{"compound": "Ge2SnS3", "space_group": "Pmmn", "method": "PET-OMAD-S (machine-learned potential)", "Γ-point frequency of the computational cell's topmost phonon branch [cm-1]": 225.2}
{"compound": "Pb3CdS4", "space_group": "Imma, No. 74", "method": "MACE-MPA-0 (machine-learned potential)", "Γ-point frequency of the computational cell's topmost phonon branch [cm-1]": 254.3, "relative energy E_rel (reference: P4/mmm ordering) [meV per atom]": -10.06}
{"compound": "NaCuIn2Se4", "space_group": "Ama2, No. 40", "method": "GGA-PBEsol", "Γ-point frequency of the computational cell's topmost phonon branch [cm-1]": 253.6, "relative energy E_rel (reference: I-42m ordering) [meV per atom]": 51.99}
{"compound": "CsAlF4", "space_group": "P4/mmm, No. 123", "method": "GGA-PBEsol", "Γ-point frequency of the computational cell's topmost phonon branch [cm-1]": 673.4}
{"compound": "tetragonal SrC2", "space_group": "I4/mmm", "method": "GGA-PBEsol", "Γ-point frequency of the computational cell's topmost phonon branch [cm-1]": 1861, "relative energy E_rel vs. the P-1 (form 1) polymorph [meV per atom]": 1.820}
{"compound": "rutile TiO2", "space_group": "P42/mnm, No. 136", "method": "PET-OMat-S (machine-learned potential)", "Γ-point frequency of the computational cell's topmost phonon branch [cm-1]": 771.0}
{"compound": "CoAl6Ge2", "space_group": "P-62c, No. 190", "method": "MACE-MPA-0 (machine-learned potential)", "Γ-point frequency of the computational cell's topmost phonon branch [cm-1]": 336.2}
{"compound": "BaLi2GeS4", "space_group": "P-421m, No. 113", "method": "PET-OMat-S (machine-learned potential)", "Γ-point frequency of the computational cell's topmost phonon branch [cm-1]": 406.6, "relative energy E_rel (reference: I-42m ordering) [meV per atom]": 354.9}
{"compound": "SbTl3", "space_group": "Pm-3m, No. 221", "method": "MACE-MPA-0 (machine-learned potential)", "Γ-point frequency of the computational cell's topmost phonon branch [cm-1]": 69.98}
{"compound": "NaAu3ZrTe4", "space_group": "Ima2, No. 46", "method": "GGA-PBEsol", "Γ-point frequency of the computational cell's topmost phonon branch [cm-1]": 232.2}
{"compound": "Cs2NiH5", "space_group": "P4/mmm", "method": "HISS", "Γ-point frequency of the computational cell's topmost phonon branch [cm-1]": 1851}
{"compound": "HfScIr2", "space_group": "P42/mmc, No. 131", "method": "MACE-MPA-0 (machine-learned potential)", "Γ-point frequency of the computational cell's topmost phonon branch [cm-1]": 269.7, "relative energy E_rel (reference: Fm-3m ordering) [meV per atom]": -0.097}